[RPBE ΔSCF on r²SCAN+rVV10 geometries] p(2×1)-O/Mo(110) (0.5 ML, threefold hollow), surface Mo atom (bonded to 2 O and 10 Mo, and to N of the adsorbate; 1.1 Å below the adsorbate-free surface's top heavy atom) beside intact adsorbed Zr(NMe2)4, surface concentration Γ = 0.89 nm⁻² (remark: its lab check passed, but had no case like this; partly dissociated, with a bond stretched by over 18%): core-level Mo 3d5/2 binding energy (from the Fermi level, calibrated to one measured line) = 228.33 eV, core-level Mo 3d5/2 binding-energy shift (relative to the substrate's own line) = 0.44 eV